Computed values

[DFT-PBEsol] molybdenum disilicide (MoSi₂), step along [1-11] on the (110) surface, C11b structure, unreconstructed, one layer high, from the vicinal (2 1 -1) surface with terraces 5.9 Å wide, lowest-energy edge termination in PBEsol at midway chemical potentials, whose least coordinated atom is Si with 5 neighbours, stoichiometric (remark: such dipoles came out smaller than the few measured ones): step dipole moment per period (positive if it lowers the work function) = -0.209 D
[one-shot HSE06 on r2SCAN+rVV10 orbitals and geometries] a free-standing (0001) film of 8 cation layers cut from α (corundum, R-3c) Al2O3, indexed on a 4.8 × 4.8 × 13.0 Å cell, with 1 HF taken up on each face per 20 Å² cell (remark: not checked against measurements; sensitive to the arrangement of H; the k-mesh can miss a band edge): electron affinity (from the bulk band edge, mean of both faces) = 2.42 eV
[RPBE on r2SCAN geometries] titanium nitride (TiN) (#225), vacancy-mediated migration of Pd, on the N sublattice, in a pair with one N vacancy (remark: the same calculation in r2SCAN missed its lab check): activation energy of diffusion at a fixed vacancy concentration = 3.13 eV
[B2GP-PLYP-D3(BJ)//ωB97X-D3(BJ)] gaseous Mo(NtBu)⁻, quartet, anion of: (tert-butylimido)molybdenum (remark: the doublet is spin-contaminated, so the true gap may differ much; spin-contaminated): electronic energy of the doublet relative to the quartet = 0.33 eV
[RPBE] hcp cobalt, C hopping between interstitial positions, path: the lowest for long-range travel within one plane (remark: this method missed its lab check): migration barrier at a hydrostatic volume change of -1.5% = 1.331 eV, migration barrier at a hydrostatic volume change of +1.5% = 1.266 eV, migration barrier at -2% biaxial strain in the (001) plane = 1.201 eV, migration barrier at +2% biaxial strain in the (001) plane = 1.360 eV, migration barrier at -1% strain under uniaxial stress along [100] in the most favourable orientation = 1.266 eV, migration barrier at +1% strain under uniaxial stress along [100] in the most favourable orientation = 1.268 eV
[scalar-relativistic r2SCAN] isolated neutral Ne–Cl atom pair, lowest electronic state located, positive if the negative end points away from Cl: dipole moment (2.6 Å apart) = -0.22 D, dipole moment (2.8 Å apart) = -0.13 D
[r2SCAN-D4/SMD//B3LYP-D4] Ge–Ge bond-breaking reaction of F⁻ with Ge(GeH₃)(SiH₃)(OH)-GeH₃, a cluster model for SiGe, in water, 3 more waters included explicitly, 1 mol dm⁻³ etchant, proceeds directly with no adduct (remark: this method missed its lab check; the change with temperature is unreliable; ωB97M-V's barriers for Ge and SiGe are far above those from measured etch rates): log10 of the Eyring rate per bond in s⁻¹ (80 °C, 1 mol/L of etchant) = -6.6
[scalar-relativistic r2SCAN] an isolated pair of neutral Cu and I atoms, lowest electronic state found, relative to the separate atoms (remark: not checked against measurements): interaction energy (0.3 Å apart) = 9356.6 eV, interaction energy (0.35 Å apart) = 6286.0 eV, interaction energy (0.4 Å apart) = 4419.9 eV, interaction energy (0.45 Å apart) = 3138.6 eV, interaction energy (0.5 Å apart) = 2235.4 eV, interaction energy (0.6 Å apart) = 1216.9 eV